Simulation summary

SrHfO2 in R3m was studied in DFT-r2SCAN (remark: doubtful), where its mean distance to the nearest neighbour equals 2.122 Å, its lattice constant c equals 19.70 Å and its mean distance from the Hf site to its 4 nearest neighbours equals 2.060 Å.

Within PBE+D3(BJ), CaFe2O8Sb2Sr2 in I4/mmm, #139 is found to have a largest spin moment on one atom of 2.160 μB.

Within AM05, C3Ti2W in I4/mmm, #139 (remark: doubtful: it includes the strain energy of another functional's geometry) is found to have an energy of formation of -0.60 eV/atom.

O5V2 in C2/m, #12 was studied in PBE+U (remark: doubtful: it relaxed to a cell whose proportions differ from the given one's by over 8%), where its hole mass (harmonic mean over directions) equals 2.876 m_e.

C16 Zr2Ni in I4/mcm (+3% biaxial strain in the (001) plane, other dimensions held) was studied in PET-OMAD-S (machine-learned potential), where its energy relative to the unstrained cell equals 24.89 meV/atom and its mean in-plane stress, positive in tension equals 7.145 GPa.

Ga2In2O8Si in C2/m, #12 was studied in DFT-PBEsol, where its mean electron mass equals 0.25 m_e.

A sheet of PtS4Sn (+3% uniaxial strain along a shortest lattice vector) was studied in DFT-HSE06, where its calculated band gap equals 2.23 eV.

MgO3Zn2 in R3, #146 (at 15 GPa) was studied in DFT-PBEsol, where its lowest optical phonon at the zone centre (negative if imaginary) equals 92.79 cm⁻¹, its mean electronic relative permittivity equals 3.967 and its long-wavelength refractive index (mean over directions) equals 1.992.

MnFeNi2 in Pmmm was studied in DFT-PBEsol, where its longest distance from Mn to its first shell of neighbours equals 2.495 Å.

tetragonal OSZr in P4/nmm, #129 (+1% biaxial strain in the (001) plane) was studied in DFT-HSE06, where its calculated band gap equals 1.71 eV.

AlGa2LuS6 in R3, #146 was studied in DFT-r2SCAN, where its calculated smallest direct gap equals 1.762 eV.

Within PBE+U, GdMn3Pb2 in P6/mmm, #191 is found to have an energy of formation of 0.26 eV/atom.

Within rigid-ion Morse (force field), O4SiTi in P2, #3 is found to have a shear modulus (Hill average) of 23.56 GPa and a Young's modulus (Hill average) of 49.50 GPa.

CoFe7 in Im-3m, #229 (-2.4% biaxial strain in the (001) plane) was studied in DFT-PBEsol, where its net moment equals 2.19 μB/atom.

Within DFT-r2SCAN, In2SnO5 in Pnma is found to have a hole mass (harmonic mean over directions) of 1.558 m_e.

CO2 in P6222 was studied in HSE06@PBE, where its calculated band gap equals 8.64 eV.

Within MS2, SnTe in F-43m, #216 (remark: doubtful: it includes the strain energy of another functional's geometry) is found to have an energy relative to the rocksalt structure of 374.1 meV/atom.

Within PET-OMat-S (machine-learned potential), CoNiRu2Si8 in P4mm, #99 (remark: without LO-TO splitting) is found to have a top optical phonon of 363 cm-1.

F5LiO3Zn5 in R3m, #160 was studied in vdW-DF2, where its mean electron mass equals 0.32 m_e.

Ca2NbO6Sc in Pmm2, #25 was studied in DFT-PBEsol, where its density equals 3.994 g/cm³, its mean distance to the nearest neighbour equals 2.001 Å, its lattice constant a equals 3.936 Å, its lattice constant b equals 7.900 Å, its lattice constant c equals 4.199 Å and its mean distance from the Sc site to its 5 nearest neighbours equals 2.028 Å.

Within PET-OMAD-S (machine-learned potential), B3InSb4 in Pmm2, #25 is found to have a shear modulus (Hill average) of 47.21 GPa, a Young's modulus (Hill average) of 118.4 GPa, a Poisson's ratio (Hill average) of 0.254, a Vickers hardness (empirical estimate) of 7.129 GPa, a longitudinal speed of sound in a polycrystal of 4.785 km/s and a transverse speed of sound in a polycrystal of 2.750 km/s.

Mo3Ta3W in R3m, #160 was studied in PET-OMat-S (machine-learned potential), where its lowest optical phonon at the zone centre (negative if imaginary) equals 123.1 cm⁻¹.

BrNNaTi in R3m, #160 (+3% biaxial strain in the (0001) plane) was studied in AM05, where its volume equals 16.8 Å³/atom.

AlInN4Y2 in P-4m2, #115 was studied in GW (G0W0 from PBE), where its calculated smallest direct gap equals 1.493 eV.